{"formula": "Pt2CuZn", "sg": "I4/mmm", "case": "(001) surface, ending in 2 Pt over CuZn", "xc": "DFT-r2SCAN", "work function [eV]": 5.66}
{"formula": "(10-10)-oriented TiTaGaC surface", "sg": "P6_3mc", "case": "Ga (out of TiTaGa) termination above TiTa (out of TiTaGa) and 2 C", "xc": "DFT-r2SCAN", "work function [eV]": 4.11}
{"formula": "(10-10)-oriented LaRh3Si2 surface", "sg": "P6/mmm", "case": "Si termination above 2 Rh", "xc": "DFT-r2SCAN", "work function [eV]": 4.72}
{"formula": "YCo4B", "sg": "P6/mmm", "case": "(0001) surface, ending in 3 Co over YB2", "xc": "DFT-r2SCAN", "work function [eV]": 4.53}
{"formula": "La2IrGa10", "sg": "I4/mmm", "case": "(101) surface, ending in Ga over Ga, Ga, Ga and La", "xc": "DFT-r2SCAN", "work function [eV]": 4.16}
{"formula": "Zr6ZnSn", "sg": "Pm-3", "case": "(110) surface, ending in half a plane of ZnSn over 2 Zr", "xc": "DFT-r2SCAN", "work function [eV]": 4.01}
{"formula": "Tb3MnB7", "sg": "Cmcm", "case": "(001) surface, ending in B over B and TbMnB", "xc": "DFT-r2SCAN", "work function [eV]": 4.10}
{"formula": "(0001)-oriented Ta3AlC2 MAX phase surface", "case": "Al termination above Ta", "xc": "DFT-r2SCAN", "work function [eV]": 4.18}
{"formula": "(1 0 0)-oriented Sr2RhPdGa4 surface", "sg": "Amm2", "case": "half a plane of Ga termination above SrPd", "xc": "DFT-r2SCAN", "work function [eV]": 3.35}
{"formula": "(0 1 0)-oriented Sc2Mn2GeSiC surface", "sg": "Cm", "case": "Sc2Mn2GeSiC termination above Sc2Mn2GeSiC", "xc": "DFT-r2SCAN", "work function [eV]": 3.87}
{"formula": "YV2Al20", "sg": "Fd-3m", "case": "(100) surface, ending in 2 Al over 4 Al (out of YAl4) and 2 Al", "xc": "DFT-r2SCAN", "work function [eV]": 4.56}
{"formula": "(10-11)-oriented MoAl5 surface", "sg": "P321", "case": "4 Al (out of 7 Al) termination above 2 Al", "xc": "DFT-r2SCAN", "work function [eV]": 4.09}
{"formula": "(0001)-oriented GdTi6Sn4 surface", "sg": "R-3m", "case": "3 Ti termination above Sn", "xc": "DFT-r2SCAN", "work function [eV]": 4.13}
{"formula": "SmCoSi2", "sg": "Cmcm", "case": "(110) surface, ending in Sm over Si", "xc": "DFT-r2SCAN", "work function [eV]": 3.16}
{"formula": "NiRh4Al3", "sg": "P4/mmm", "case": "(001) surface, ending in NiAl over 2 Rh", "xc": "DFT-r2SCAN", "work function [eV]": 3.85}
{"formula": "(1 1 1)-oriented GdRu2Al10 surface", "sg": "Cmcm", "case": "2 Al termination above 2 Al and GdAl", "xc": "DFT-r2SCAN", "work function [eV]": 4.07}
{"formula": "Y5Ir3", "sg": "P4/ncc", "case": "(110) surface, ending in Y2Ir2 over 2 Y", "xc": "DFT-r2SCAN", "work function [eV]": 3.36}
{"formula": "Ca2Pt6B", "sg": "Fm-3m", "case": "(100) surface, ending in half a plane of Ca2Pt2 over Pt4B", "xc": "DFT-r2SCAN", "work function [eV]": 3.12}
{"formula": "(0 1 1)-oriented La6Sn2Si surface", "sg": "Amm2", "case": "Sn termination above La", "xc": "DFT-r2SCAN", "work function [eV]": 3.29}
{"formula": "(1 0 1)-oriented MnGaSn surface", "sg": "I4/mmm", "case": "half a plane of Ga termination above half a plane of Mn, half a plane of Ga and Sn", "xc": "DFT-r2SCAN", "work function [eV]": 4.35}
{"formula": "(1 1 1)-oriented Ta3Al2C surface", "sg": "P4_132", "case": "Ta2C (out of Ta3C) termination above Al", "xc": "DFT-r2SCAN", "work function [eV]": 3.95}
{"formula": "(0 0 1)-oriented Ni9AlB8 surface", "sg": "Cmcm", "case": "Ni2AlB2 termination above Ni2B", "xc": "DFT-r2SCAN", "work function [eV]": 4.98}
{"formula": "(0 0 1)-oriented ErTiSi surface", "sg": "P4/nmm", "case": "Er termination above Si", "xc": "DFT-r2SCAN", "work function [eV]": 2.83}
{"formula": "(0 0 1)-oriented ScTaRu2 surface", "sg": "P4/mmm", "case": "half a plane of Sc termination above Ru", "xc": "DFT-r2SCAN", "work function [eV]": 2.67}
{"formula": "(0 0 1)-oriented Fe4AlSi3 surface", "sg": "P4/mmm", "case": "AlSi termination above 2 Fe", "xc": "DFT-r2SCAN", "work function [eV]": 4.20}
{"formula": "MgAg2Zn", "sg": "Fm-3m", "case": "(100) surface, ending in half a plane of MgZn over 2 Ag", "xc": "DFT-r2SCAN", "work function [eV]": 3.93}
{"formula": "(1 0 0)-oriented CaPb3 surface", "sg": "Pm-3m", "case": "2 Pb termination above CaPb", "xc": "DFT-r2SCAN", "work function [eV]": 4.00}
{"formula": "(0 0 1)-oriented Hf2Nb2C3 surface", "sg": "C2/m", "case": "Nb termination above C", "xc": "DFT-r2SCAN", "work function [eV]": 3.58}
{"formula": "TiCu3", "sg": "Pmmn", "case": "(010) surface, ending in TiCu over 2 Cu", "xc": "DFT-r2SCAN", "work function [eV]": 3.39}
{"formula": "(1 0 0)-oriented HfTa2P surface", "sg": "Cmcm", "case": "HfTa2P termination above HfTa2P", "xc": "DFT-r2SCAN", "work function [eV]": 3.72}
{"formula": "Th2Au", "sg": "I4/mcm", "case": "(110) surface, ending in half a plane of Th over 2 Au", "xc": "DFT-r2SCAN", "work function [eV]": 3.50}
{"formula": "(10-11)-oriented BiScS2 surface", "sg": "R-3m", "case": "half a plane of Bi termination above S", "xc": "DFT-r2SCAN", "work function [eV]": 5.04}